TASK gives an O vacancy with added H near the interface of SiO2 on the polar faces of 4H-SiC (model 3) (0.8 Å into the amorphous SiO2 from interface 1, the Si face (0001) of 4H-SiC against SiO2) (remark: one site in one model; its depth differs with its charge; the same calculation in HSE06 missed its lab check) an E(+1/0) − EV in terms of the 4H-SiC valence band edge of 1.45 eV and an E(0/-1) − EV in terms of the 4H-SiC valence band edge of 2.67 eV.